First-principles data

diffusion of the Si self-interstitial along the Σ11 (113)[1-10] symmetric tilt grain boundary in fluorite NiSi2 by r2SCAN meta-GGA (remark: not checked against measurements; the defect's lowest form includes an antisite, and might come apart) → defect segregation energy with respect to bulk NiSi2 (negative = bound) -3.46 eV
diffusion of the Ni vacancy along the coincidence interface of Si-terminated NiSi2(111) with Ti-terminated TiN(111), near-coincidence 7:12 cell, rotated through 10.9°, TiN layer under -2.8% and -2.8% in-plane strain by r2SCAN meta-GGA (remark: this method missed its lab check; an idealized interface) → defect segregation energy with respect to bulk NiSi2 (negative = bound) -0.40 eV
diffusion of the Ni self-interstitial along the coincidence interface of Si-terminated NiSi2(111) with Ta-terminated WC-type TaN(0001), near-coincidence 7:12 cell, rotated through 10.9°, TaN layer under -1% and -1% in-plane strain by r2SCAN meta-GGA (remark: this method missed its lab check; an idealized interface) → defect segregation energy with respect to bulk NiSi2 (negative = bound) -1.80 eV